[ωB97X-D3(BJ)] intermediate in the gas-phase ligand-exchange reaction WO2Cl2 + BBr3 → WO2BrCl + BBr2Cl, singlet, whose only reacting bonds are the old W-Cl and the new W-Br, off the path: length of the W–Cl bond that is cleaved in the reaction = 2.29 angstrom, W-Cl Mayer bond order (bond broken by the reaction) = 1.12, length of the B–Br bond that is cleaved in the reaction = 3.52 angstrom, B-Br Mayer bond order (bond broken by the reaction) = 0.00, tungsten–bromine distance for the bond that the reaction forms = 2.44 angstrom, Mayer bond order of the new W–Br bond made by the reaction = 1.11
[r2SCAN ΔSCF on HSE06+D3(BJ) geometries] a-HfO2 on monolayer WS2, O atom (bonded to 2 Hf at 1.89 to 2.07 Å with an angle of 144°; 0.0 Å from the defect's centre; 2.0 Å into the amorphous HfO2 from the interface) at an O dangling bond (backed by one Hf) (charge -1; 2.0 Å into the amorphous HfO2 from the interface) in a stack (remark: atoms' shifts narrowly missed their lab check; one small model of the interface): O 1s core-level shift relative to the same atom in the defect-free structure = -1.53 eV